DFT results

[GGA-PBEsol] YMn3Al3GaO12 (R-3), spins 120° order: computed smallest direct gap = 2.289 eV
[GGA-PBEsol] KHgSe (C2/m): lowest optical phonon at the zone centre (negative if imaginary) = 45.42 cm⁻¹